The reaction O-H* + ZrCp(NMe2)3 → O-Zr(C5H5)(NMe2)2* + HNMe2 (ZrCp(NMe2)3 = (cyclopentadienyl)tris(dimethylamido)zirconium) at a full inhibitor layer of butanethiol (bound by BuSH + OH* → C4H9S* + H2O; 3.3 per nm²), less one molecule per cell, on OH-terminated amorphous HfO2 (6.7 OH nm⁻²) (1.19 nm² supercell, gas pressure 10 Pa) was studied in transition-state theory on r2SCAN+rVV10 (remark: not checked against measurements; an unconfirmed saddle; one patch of a glass that a learned potential made; the separated products may be too high; with estimated vibrations), where its log10(net TOF / s⁻¹) at 150 °C, without competing reactions equals 2.3, its log10(net TOF / s⁻¹) at 250 °C, without competing reactions equals 0.9 and its log10(net TOF / s⁻¹) at 350 °C, without competing reactions equals 0.0.
Within transition-state theory on rev-vdW-DF2//r2SCAN+rVV10, the reaction Ru(dmpd)2 → C14H21Ru* + H* (by C-H scission; Ru(dmpd)2 = bis(2,4-dimethylpentadienyl)ruthenium) at a full inhibitor layer of aniline (bound by aniline → C6H6N* + ½ H2; 5.4 per nm²) on clean Cu(111) (1.48 nm² supercell, gas pressure 10 Pa) (remark: not checked against measurements; a surface atom is drawn up, over an unknown barrier; from a constrained structure, not a true saddle; the final products' energy is unknown; with estimated vibrations) is found to have a log10(net TOF / s⁻¹) at 150 °C, without competing reactions of -36.3, a log10(net TOF / s⁻¹) at 250 °C, without competing reactions of -29.5 and a log10(net TOF / s⁻¹) at 350 °C, without competing reactions of -24.8.
Within transition-state theory on optB88-vdW//r2SCAN+rVV10, the reaction C3H9Si* → CH3* + C2H6Si* at a full inhibitor layer of chlorotrimethylsilane (bound by SiMe3Cl → SiC3H9* + Cl*; 2.0 per nm²) on clean W(110) (lateral cell area: 1.48 nm²) (remark: r2SCAN+rVV10 missed its lab check on layers' densities and losses; faster ways of decomposing weren't searched; the product can fall back, so it assumes a further step that takes 1 s; the products may lie far above their lowest places; with estimated vibrations) is found to have a log10(net TOF / s⁻¹) at 150 °C, without competing reactions of -5.7, a log10(net TOF / s⁻¹) at 250 °C, without competing reactions of -4.7, a log10(net TOF / s⁻¹) at 350 °C, without competing reactions of -4.0 and a log10(net TOF / s⁻¹) at 450 °C, without competing reactions of -3.5.
Within transition-state theory on ωB97M-V//r2SCAN+rVV10, the reaction [C8H11O2Si]* + Mo(CO)6 → [C8H11O2Si]Mo(CO)5* + CO at a full inhibitor layer of trimethoxy(phenyl)silane (bound by SiPh(OMe)3 + H* → SiC8H11O2* + CH4O; 1.8 per nm²) on OH-terminated amorphous Al2O3 (7.2 OH nm⁻²) (1.11 nm² supercell, gas pressure 10 Pa) (remark: not checked against measurements; one patch of a glass that a learned potential made; the slab has a lower form; with estimated vibrations) is found to have a log10(net TOF / s⁻¹) at 150 °C, without competing reactions of -7.0, a log10(net TOF / s⁻¹) at 250 °C, without competing reactions of -5.6 and a log10(net TOF / s⁻¹) at 350 °C, without competing reactions of -4.6.